Formula & Case & Theory & Remark & Result \\
\hline
CoCp2 adsorbed on bare amorphous InGaZnO4 & not dissociated, surface concentration 0.86E14 cm-2 & rev-vdW-DF2//r2SCAN+rVV10 & not checked against measurements; the gap nearly closes, so it's sensitive to the cell and method; one small patch, and a learned potential made the glass & electronic adsorption energy ΔE_ads, exothermic negative -1.46 eV \\
AlMe2(OiPr) adsorbed on hydroxylated anatase TiO2(001), with 4.7 terminal OH per nm² & not dissociated, surface concentration 0.78E14 cm-2 & r2SCAN+rVV10 & not checked against measurements; the real surface's reconstruction is left out; counts from the monomer, though the vapour can be largely dimers & electronic adsorption energy ΔE_ads, exothermic negative -2.36 eV \\
SiH2I2 on Si0.5Ge0.5(100)-(2×1):H, one H on every dimer atom & not dissociated, surface concentration 0.82E14 cm-2 & rev-vdW-DF2//r2SCAN+rVV10 & not checked against measurements; one random arrangement of the alloy & electronic adsorption energy ΔE_ads, exothermic negative -0.38 eV \\
AlMe3 adsorbed on β-Si3N4(0001) with 6.0 NH2 and 6.0 NH per nm² & not dissociated, surface concentration 0.67E14 cm-2 & CCSD(T)-corrected RPA+rSE//r2SCAN+rVV10 & not checked against measurements; counts from the monomer, though the vapour can be largely dimers & electronic adsorption energy ΔE_ads, exothermic negative -1.39 eV \\
atomic N adsorbed on fluorinated β-Ga2O3(010), with 2.9 terminal F and 8.7 bridging F per nm² & coverage 0.73 per nm² & r2SCAN+rVV10 & not checked against measurements; the surface is metastable, as it has a lower form; a bond of the surface opens & electronic adsorption energy ΔE_ads, exothermic negative -1.18 eV; adsorption energy E_ads, with ½ E(N2) as the adsorbate reference 3.61 eV \\
SbEt3 adsorbed on α-cristobalite SiO2(101) with 4.9 single silanols per nm² & not dissociated, surface concentration 0.61E14 cm-2 & ωB97M-V//r2SCAN+rVV10 & the same calculation in r2SCAN+rVV10 missed its lab check & electronic adsorption energy ΔE_ads, exothermic negative -0.70 eV \\
WF6 on W(110) & - & RPBE//rev-vdW-DF2 & the same calculation in rev-vdW-DF2 missed its lab check; an adsorbed state has a lower form, perhaps behind a barrier; some starts fell apart, so it may be short-lived & adsorbate binding energy (negative = attractive) -0.17 eV; formation energy referenced to solid W and gas-phase HF and H2 -2.65 eV \\
atomic O adsorbed on bare Ge(111), with adatoms and rest atoms (2×2) & coverage 0.60 per nm² & RPBE-D3//r2SCAN+rVV10 & the same calculation in r2SCAN+rVV10 missed its lab check & electronic adsorption energy ΔE_ads, exothermic negative -5.19 eV; adsorption energy E_ads, with ½ E(O2) as the adsorbate reference -2.30 eV \\
H2 adsorbed on Al/Co-terminated CoAl(110) & - & rev-vdW-DF2 & this method missed its lab check; some starts fell apart, so it may be short-lived & adsorbate binding energy (negative = attractive) -0.04 eV \\
Hf(NEtMe)4 adsorbed on bare Co(0001) & not dissociated, surface concentration 0.68E14 cm-2 & vdW-DF2 & the same calculation in r2SCAN+rVV10 missed its lab check & electronic adsorption energy ΔE_ads, exothermic negative -0.95 eV \\
NH2 on the bare molybdenum (110) surface & not dissociated, surface concentration 0.89E14 cm-2 & r2SCAN+rVV10 & this method missed its lab check & electronic adsorption energy ΔE_ads, exothermic negative -3.79 eV \\
Mo(C6H6)2 adsorbed on hydroxylated monoclinic HfO2(-111), with 2.3 terminal OH and 2.3 bridging OH per nm² & coverage 0.76 per nm², intact & ωB97M-V//r2SCAN+rVV10 & not checked against measurements & electronic adsorption energy ΔE_ads, exothermic negative -0.89 eV \\
atomic H adsorbed on fluorinated hexagonal La2O3(0001), with 15.0 F per nm² & coverage of 0.83 nm⁻² & r2SCAN+rVV10 & not checked against measurements; one of several forms of this termination; the surface is metastable, as it has a lower form & electronic adsorption energy ΔE_ads, exothermic negative -0.78 eV; adsorption energy E_ads, with ½ E(H2) as the adsorbate reference 1.56 eV \\
adsorbed Pt(PF3)4 on the Si-terminated (011) facet of PtSi (axes chosen so that b < a < c) & - & rev-vdW-DF2 & this method missed its lab check & adsorbate binding energy (negative = attractive) -0.52 eV; formation energy referenced to solid Pt and gas-phase HF, PH3 and H2 -7.78 eV \\
PF3(ads) on CoSi2(111) with Si termination & - & optB88-vdW//rev-vdW-DF2 & the same calculation in rev-vdW-DF2 missed its lab check & adsorbate binding energy (negative = attractive) -1.18 eV; formation energy referenced to gas-phase HF, PH3 and H2 -2.72 eV \\
TaCl5 on the bare ruthenium (0001) surface & not dissociated, surface concentration 0.99E14 cm-2 & vdW-DF2 & the same calculation in r2SCAN+rVV10 missed its lab check & electronic adsorption energy ΔE_ads, exothermic negative -2.03 eV \\
Mo(CO)6 adsorbed on a bare Cu2O(111) slab & not dissociated, surface concentration 0.81E14 cm-2 & RPBE-D3//r2SCAN+rVV10 & not checked against measurements; partly dissociated, with a bond stretched by over 18%; a bond of the surface opens & electronic adsorption energy ΔE_ads, exothermic negative -0.85 eV \\
Si(OEt)4 adsorbed on bare monoclinic ZrO2(-111) & coverage 0.75 per nm², intact & HSE06-D3//r2SCAN+rVV10 & not checked against measurements & electronic adsorption energy ΔE_ads, exothermic negative -3.46 eV \\
adsorbed SiH2Cl2 on Ni–Si-terminated NiSi(010) (lattice constants ordered b < a < c) & - & r2SCAN+rVV10//rev-vdW-DF2 & the same calculation in rev-vdW-DF2 missed its lab check & adsorbate binding energy (negative = attractive) -1.14 eV; formation energy referenced to gas-phase HCl, SiH4 and H2 -2.80 eV \\
H2 adsorbed on a free monolayer of h-BN & coverage 0.74 per nm², intact & r2SCAN+rVV10 & not checked against measurements & electronic adsorption energy ΔE_ads, exothermic negative -0.04 eV \\
ZrCl4 on an unpassivated Si(100) wafer surface, p(2×2) with buckled dimers & not dissociated, surface concentration 0.85E14 cm-2 & r2SCAN+rVV10 & this method missed its lab check; partly dissociated, with a bond stretched by over 18%; at best metastable, as a reacted form is lower in r2SCAN+rVV10 & electronic adsorption energy ΔE_ads, exothermic negative -1.82 eV \\
ethanethiol molecule adsorbed on the clean (110) surface of In0.5Ga0.5As & not dissociated, surface concentration 0.69E14 cm-2 & r2SCAN+rVV10 & this method missed its lab check; the alloy is an ordered stand-in & electronic adsorption energy ΔE_ads, exothermic negative -1.03 eV \\
TaF3(ads) on Al3Ta(110) with Al termination & - & RPBE//rev-vdW-DF2 & the same calculation in rev-vdW-DF2 missed its lab check & adsorbate binding energy (negative = attractive) -2.39 eV; formation energy referenced to solid Ta and gas-phase HF and H2 -3.29 eV \\
SiF3N(CH3)2* on TiSi2(131) (C54 phase, Si/Ti termination, cell with a < b < c) & - & rev-vdW-DF2 & this method missed its lab check & adsorbate binding energy (negative = attractive) -1.09 eV; formation energy relative to CH4(g), NH3(g), SiH4(g), HF(g) and H2(g) -3.66 eV \\
SiMeCl3 adsorbed on amorphous Al2O3 with 7.2 OH per nm² & not dissociated, surface concentration 0.90E14 cm-2 & RPBE-D3//r2SCAN+rVV10 & not checked against measurements; one small patch, and a learned potential made the glass; the surface is metastable, as it has a lower form; at best metastable, as a reacted form is lower in r2SCAN+rVV10; a bond of the surface opens & electronic adsorption energy ΔE_ads, exothermic negative -0.52 eV \\
HfCl4 adsorbed on GaN(0001), with H on three in four of the top Ga atoms & coverage 0.95 per nm², intact & r2SCAN+rVV10 & not checked against measurements; the slab has an unscreened polarization field; a bond of the surface opens & electronic adsorption energy ΔE_ads, exothermic negative -2.17 eV \\
adsorbed SiCl4 on the distorted bare c-TaN(100) surface & not dissociated, surface concentration 0.65E14 cm-2 & RPA@PBEsol//r2SCAN+rVV10 & not checked against measurements; partly dissociated, with a bond stretched by over 18%; the thin slab distorts; the surface is metastable, as it has a lower form; at best metastable, as a reacted form is lower in r2SCAN+rVV10 & electronic adsorption energy ΔE_ads, exothermic negative -2.59 eV \\
HI/t-MoSi2(112) (Si-terminated) & - & RPBE//rev-vdW-DF2 & the same calculation in rev-vdW-DF2 missed its lab check; some starts fell apart, so it may be short-lived & adsorbate binding energy (negative = attractive) 0.06 eV \\
fluorine adatom on Si-terminated IrSi(011) (axes chosen so that b < a < c) & - & RPBE//rev-vdW-DF2 & the same calculation in rev-vdW-DF2 missed its lab check & adsorbate binding energy (negative = attractive) -5.10 eV; ΔE_form (ref. HF(g) and H2(g)) -1.42 eV \\
O2 adsorbed on fluorinated bixbyite In2O3(111), with 3.4 bridging F per nm² & coverage 0.56 per nm², intact & rev-vdW-DF2//r2SCAN+rVV10 & not checked against measurements & electronic adsorption energy ΔE_ads, exothermic negative -0.16 eV \\
Ti(CH3)2Cp2 adsorbed on Al-terminated Al3Ti(110) & - & optB88-vdW//rev-vdW-DF2 & the same calculation in rev-vdW-DF2 missed its lab check; some starts fell apart, so it may be short-lived & adsorbate binding energy (negative = attractive) -0.75 eV; formation energy referenced to solid Ti and gas-phase CH4 and H2 10.53 eV \\
HCN on Ni(111) & - & optB88-vdW//rev-vdW-DF2 & the same calculation in rev-vdW-DF2 missed its lab check & adsorbate binding energy (negative = attractive) -1.55 eV; formation energy referenced to gas-phase CH4, NH3 and H2 1.55 eV \\